Computed values

the Bethe-Salpeter equation (on r2SCAN's bands) predicts that caesium hexafluorohafnate in Fm-3m (gap: HSE06) has a lowest singlet exciton binding energy from the Bethe–Salpeter equation of 3.431 eV, an E(first bright exciton) − E(S1) of 91 meV, an energy of the first non-dark singlet exciton relative to the lowest singlet of 91 meV, a total oscillator strength density of the lowest-lying bright exciton of 0.63 per nm³, a first bright exciton's oscillator strength in its most strongly absorbed polarisation of 0.6 per nm³ and a singlet–triplet energy gap ΔEST of 357.4 meV.

the Bethe-Salpeter equation (on r2SCAN's bands) predicts that LaSiBO5 in P3_1 has a lowest singlet exciton binding energy from the Bethe–Salpeter equation of 1.200 eV, an E(first bright exciton) − E(S1) of 307 meV, an energy of the first non-dark singlet exciton relative to the lowest singlet of 0.000 meV, a total oscillator strength density of the lowest-lying bright exciton of 0.17 per nm³, a first bright exciton's oscillator strength in its most strongly absorbed polarisation of 0.2 per nm³ and a singlet–triplet energy gap ΔEST of 8.2 meV.

the Bethe-Salpeter equation (on r2SCAN's bands) gives LiBeSO4F in C222_1 a lowest singlet exciton binding energy from the Bethe–Salpeter equation of 1.963 eV, an E(first bright exciton) − E(S1) of 1047 meV, a total oscillator strength density of the lowest-lying bright exciton of 0.12 per nm³, a first bright exciton's oscillator strength in its most strongly absorbed polarisation of 0.4 per nm³ and a singlet–triplet energy gap ΔEST of 462.9 meV.

the Bethe-Salpeter equation (on r2SCAN's bands) predicts that Li5HF6 in P1 has a lowest singlet exciton binding energy from the Bethe–Salpeter equation of 1.961 eV, an E(first bright exciton) − E(S1) of 0.000 meV, a total oscillator strength density of the lowest-lying bright exciton of 2.78 per nm³, a first bright exciton's oscillator strength in its most strongly absorbed polarisation of 8.4 per nm³ and a singlet–triplet energy gap ΔEST of 224.0 meV.

the Bethe-Salpeter equation (on r2SCAN's bands) gives LuKP2S6 in Fdd2 (gap: HSE06) a lowest singlet exciton binding energy from the Bethe–Salpeter equation of 1.109 eV, an E(first bright exciton) − E(S1) of 272 meV, an energy of the first non-dark singlet exciton relative to the lowest singlet of 0.000 meV, a total oscillator strength density of the lowest-lying bright exciton of 0.14 per nm³, a first bright exciton's oscillator strength in its most strongly absorbed polarisation of 0.4 per nm³ and a singlet–triplet energy gap ΔEST of 258.3 meV.

the Bethe-Salpeter equation (on r2SCAN's bands) gives ReInO4F2 in P1 a lowest singlet exciton binding energy from the Bethe–Salpeter equation of 1.998 eV and a singlet–triplet energy gap ΔEST of 269.1 meV.

the Bethe-Salpeter equation (on r2SCAN's bands) gives BeB3O5F in Pc a lowest singlet exciton binding energy from the Bethe–Salpeter equation of 1.047 eV, an energy of the first non-dark singlet exciton relative to the lowest singlet of 0.000 meV and a singlet–triplet energy gap ΔEST of 153.9 meV.

the Bethe-Salpeter equation (on r2SCAN's bands) predicts that Ac2SeF4 in R-3m has a lowest singlet exciton binding energy from the Bethe–Salpeter equation of 0.635 eV, an E(first bright exciton) − E(S1) of 0.000 meV, a total oscillator strength density of the lowest-lying bright exciton of 3.59 per nm³, a first bright exciton's oscillator strength in its most strongly absorbed polarisation of 5.4 per nm³ and a singlet–triplet energy gap ΔEST of 136.5 meV.

the Bethe-Salpeter equation (on r2SCAN's bands) predicts that Ti2Ba3Li4N6 in C2/m has a lowest singlet exciton binding energy from the Bethe–Salpeter equation of 0.195 eV, an E(first bright exciton) − E(S1) of 52 meV, an energy of the first non-dark singlet exciton relative to the lowest singlet of 52 meV and a singlet–triplet energy gap ΔEST of 9.6 meV.

the Bethe-Salpeter equation (on r2SCAN's bands) predicts that Si3O4Br2Cl2 in I41 has a lowest singlet exciton binding energy from the Bethe–Salpeter equation of 2.270 eV, an E(first bright exciton) − E(S1) of 0.000 meV, an energy of the first non-dark singlet exciton relative to the lowest singlet of 0.000 meV, a total oscillator strength density of the lowest-lying bright exciton of 0.20 per nm³, a first bright exciton's oscillator strength in its most strongly absorbed polarisation of 0.3 per nm³ and a singlet–triplet energy gap ΔEST of 586.2 meV.

the Bethe-Salpeter equation (on r2SCAN's bands) predicts that AlBaLiF6 in F-43m has a lowest singlet exciton binding energy from the Bethe–Salpeter equation of 1.741 eV, an E(first bright exciton) − E(S1) of 432 meV, an energy of the first non-dark singlet exciton relative to the lowest singlet of 432 meV, a total oscillator strength density of the lowest-lying bright exciton of 20.82 per nm³, a first bright exciton's oscillator strength in its most strongly absorbed polarisation of 20.8 per nm³ and a singlet–triplet energy gap ΔEST of 286.8 meV.

the Bethe-Salpeter equation (on r2SCAN's bands) predicts that Li3VO4 in P63mc (gap: HSE06) has a lowest singlet exciton binding energy from the Bethe–Salpeter equation of 2.865 eV, an E(first bright exciton) − E(S1) of 308 meV, a total oscillator strength density of the lowest-lying bright exciton of 0.58 per nm³, a first bright exciton's oscillator strength in its most strongly absorbed polarisation of 0.9 per nm³ and a singlet–triplet energy gap ΔEST of 381.8 meV.

the Bethe-Salpeter equation (on r2SCAN's bands) gives BeCO3 in P3121 (gap: HSE06) a lowest singlet exciton binding energy from the Bethe–Salpeter equation of 3.297 eV, an E(first bright exciton) − E(S1) of 1389 meV, a total oscillator strength density of the lowest-lying bright exciton of 0.26 per nm³, a first bright exciton's oscillator strength in its most strongly absorbed polarisation of 0.8 per nm³ and a singlet–triplet energy gap ΔEST of 328.5 meV.

the Bethe-Salpeter equation (on r2SCAN's bands) predicts that LiPF6 in R-3 has a lowest singlet exciton binding energy from the Bethe–Salpeter equation of 3.053 eV, an E(first bright exciton) − E(S1) of 904 meV, a total oscillator strength density of the lowest-lying bright exciton of 0.25 per nm³, a first bright exciton's oscillator strength in its most strongly absorbed polarisation of 0.4 per nm³ and a singlet–triplet energy gap ΔEST of 515.2 meV.

the Bethe-Salpeter equation (on r2SCAN's bands) gives Cs2P4O11 in C2 a lowest singlet exciton binding energy from the Bethe–Salpeter equation of 1.392 eV, an E(first bright exciton) − E(S1) of 504 meV, a total oscillator strength density of the lowest-lying bright exciton of 0.94 per nm³, a first bright exciton's oscillator strength in its most strongly absorbed polarisation of 2.8 per nm³ and a singlet–triplet energy gap ΔEST of 251.5 meV.

the Bethe-Salpeter equation (on r2SCAN's bands) gives Ba2PCl in R-3m a lowest singlet exciton binding energy from the Bethe–Salpeter equation of 0.288 eV, an E(first bright exciton) − E(S1) of 11 meV, an energy of the first non-dark singlet exciton relative to the lowest singlet of 11 meV, a total oscillator strength density of the lowest-lying bright exciton of 0.64 per nm³, a first bright exciton's oscillator strength in its most strongly absorbed polarisation of 1.0 per nm³ and a singlet–triplet energy gap ΔEST of 57.1 meV.

the Bethe-Salpeter equation (on r2SCAN's bands) predicts that NaLi5C3O9 in P1 has a lowest singlet exciton binding energy from the Bethe–Salpeter equation of 3.394 eV, an energy of the first non-dark singlet exciton relative to the lowest singlet of 2308 meV and a singlet–triplet energy gap ΔEST of 280.1 meV.

the Bethe-Salpeter equation (on r2SCAN's bands) gives ZrRbCsI6 in F-43m (gap: HSE06) a lowest singlet exciton binding energy from the Bethe–Salpeter equation of 0.845 eV, an E(first bright exciton) − E(S1) of 339 meV, a total oscillator strength density of the lowest-lying bright exciton of 1.75 per nm³, a first bright exciton's oscillator strength in its most strongly absorbed polarisation of 1.8 per nm³ and a singlet–triplet energy gap ΔEST of 128.0 meV.

the Bethe-Salpeter equation (on r2SCAN's bands) gives ilmenite sodium metaniobate a lowest singlet exciton binding energy from the Bethe–Salpeter equation of 1.434 eV, an E(first bright exciton) − E(S1) of 137 meV, an energy of the first non-dark singlet exciton relative to the lowest singlet of 35 meV, a total oscillator strength density of the lowest-lying bright exciton of 0.28 per nm³, a first bright exciton's oscillator strength in its most strongly absorbed polarisation of 0.4 per nm³ and a singlet–triplet energy gap ΔEST of 226.6 meV.

the Bethe-Salpeter equation (on r2SCAN's bands) predicts that SO3I2Cl in P-1 has a lowest singlet exciton binding energy from the Bethe–Salpeter equation of 1.346 eV, an energy of the first non-dark singlet exciton relative to the lowest singlet of 856 meV and a singlet–triplet energy gap ΔEST of 351.3 meV.

the Bethe-Salpeter equation (on r2SCAN's bands) gives C8H6O4S2 in P-1 a lowest singlet exciton binding energy from the Bethe–Salpeter equation of 1.088 eV, an E(first bright exciton) − E(S1) of 0.000 meV, a total oscillator strength density of the lowest-lying bright exciton of 0.56 per nm³, a first bright exciton's oscillator strength in its most strongly absorbed polarisation of 1.7 per nm³ and a singlet–triplet energy gap ΔEST of 605.0 meV.

the Bethe-Salpeter equation (on r2SCAN's bands) gives LiSiBO4 in I-4 a lowest singlet exciton binding energy from the Bethe–Salpeter equation of 1.273 eV, an E(first bright exciton) − E(S1) of 0.000 meV, an energy of the first non-dark singlet exciton relative to the lowest singlet of 0.000 meV, a total oscillator strength density of the lowest-lying bright exciton of 1.33 per nm³, a first bright exciton's oscillator strength in its most strongly absorbed polarisation of 2.0 per nm³ and a singlet–triplet energy gap ΔEST of 292.8 meV.

the Bethe-Salpeter equation (on r2SCAN's bands) predicts that IrSn2KS6 in P-31m (gap: HSE06) has a lowest singlet exciton binding energy from the Bethe–Salpeter equation of 0.582 eV and a singlet–triplet energy gap ΔEST of 141.1 meV.

the Bethe-Salpeter equation (on r2SCAN's bands) gives AlFr3Cl6 in P2_1/m a lowest singlet exciton binding energy from the Bethe–Salpeter equation of 0.789 eV, an energy of the first non-dark singlet exciton relative to the lowest singlet of 216 meV and a singlet–triplet energy gap ΔEST of 126.1 meV.

the Bethe-Salpeter equation (on r2SCAN's bands) gives CdMgK2Br6 in Pmn2_1 a lowest singlet exciton binding energy from the Bethe–Salpeter equation of 0.782 eV, an E(first bright exciton) − E(S1) of 0.000 meV, an energy of the first non-dark singlet exciton relative to the lowest singlet of 0.000 meV, a total oscillator strength density of the lowest-lying bright exciton of 0.31 per nm³, a first bright exciton's oscillator strength in its most strongly absorbed polarisation of 0.9 per nm³ and a singlet–triplet energy gap ΔEST of 289.5 meV.

the Bethe-Salpeter equation (on r2SCAN's bands) gives La2SrH8 in I4/mmm a lowest singlet exciton binding energy from the Bethe–Salpeter equation of 0.199 eV, an E(first bright exciton) − E(S1) of 0.000 meV, a total oscillator strength density of the lowest-lying bright exciton of 0.83 per nm³, a first bright exciton's oscillator strength in its most strongly absorbed polarisation of 2.5 per nm³ and a singlet–triplet energy gap ΔEST of 24.6 meV.

the Bethe-Salpeter equation (on r2SCAN's bands) gives B4O5F2 in Pna21 a lowest singlet exciton binding energy from the Bethe–Salpeter equation of 1.380 eV, an E(first bright exciton) − E(S1) of 116 meV, an energy of the first non-dark singlet exciton relative to the lowest singlet of 116 meV, a total oscillator strength density of the lowest-lying bright exciton of 0.64 per nm³, a first bright exciton's oscillator strength in its most strongly absorbed polarisation of 1.9 per nm³ and a singlet–triplet energy gap ΔEST of 176.5 meV.

the Bethe-Salpeter equation (on r2SCAN's bands) predicts that LaCaH5 in R3m has a lowest singlet exciton binding energy from the Bethe–Salpeter equation of 0.185 eV and an E(first bright exciton) − E(S1) of 0.000 meV.

the Bethe-Salpeter equation (on r2SCAN's bands) predicts that strontium dihydride in Fm-3m has a lowest singlet exciton binding energy from the Bethe–Salpeter equation of 0.602 eV, an E(first bright exciton) − E(S1) of 0.000 meV, a total oscillator strength density of the lowest-lying bright exciton of 6.11 per nm³, a first bright exciton's oscillator strength in its most strongly absorbed polarisation of 6.1 per nm³ and a singlet–triplet energy gap ΔEST of 172.3 meV.

the Bethe-Salpeter equation (on r2SCAN's bands) gives SnZrBa2O6 in Fm-3m a lowest singlet exciton binding energy from the Bethe–Salpeter equation of 0.809 eV, an E(first bright exciton) − E(S1) of 455 meV, an energy of the first non-dark singlet exciton relative to the lowest singlet of 455 meV, a total oscillator strength density of the lowest-lying bright exciton of 6.47 per nm³, a first bright exciton's oscillator strength in its most strongly absorbed polarisation of 6.5 per nm³ and a singlet–triplet energy gap ΔEST of 169.6 meV.

the Bethe-Salpeter equation (on r2SCAN's bands) gives BiSr3O3I3 in P2_1/m (gap: HSE06) a lowest singlet exciton binding energy from the Bethe–Salpeter equation of 0.891 eV, an E(first bright exciton) − E(S1) of 6 meV, a total oscillator strength density of the lowest-lying bright exciton of 1.12 per nm³, a first bright exciton's oscillator strength in its most strongly absorbed polarisation of 3.4 per nm³ and a singlet–triplet energy gap ΔEST of 548.2 meV.

the Bethe-Salpeter equation (on r2SCAN's bands) gives Ca2KCsF6 in Imm2 a lowest singlet exciton binding energy from the Bethe–Salpeter equation of 1.480 eV.